Crystal & Symmetry & Case & Theory & Remark & Result \\
\hline
β-gallium oxide & - & Rh substitutional on Ga (Rh$_\text{Ga}$), charge +2, spin 1, on the Ga site with 6 O at a mean 2.00 Å, about Cs symmetry, nucleus: Ga with 4 O at 1.81 to 1.91 Å, 3.38 Å from the atom with the most spin, mean of 2 alike & HSE & - & ⁶⁹Ga nuclear quadrupole coupling eQV_zz/h 30.9 MHz; quadrupolar asymmetry parameter η$_{Q}$ 0.81; spin density integrated over the atom's Voronoi cell 0.001 electrons; site-projected net spin of s character (PAW sphere) -0.001 electrons; integrated d spin density inside the atomic PAW sphere 0.003 electrons \\
wurtzite gallium nitride & P6$_{3}$mc & Fe–As complex (Fe$_\text{Ga}$–As$_\text{N}$), charge +1, spin 2, about C3v symmetry, nucleus: Ga with 4 N at 1.92 to 1.98 Å, 2.85 Å from the atom with the most spin, mean of 3 alike & HSE & may be spin-contaminated; the sign means little, as η is near 1 & ⁶⁹Ga nuclear quadrupole coupling eQV_zz/h 14.7 MHz; quadrupolar asymmetry parameter η$_{Q}$ 0.94 \\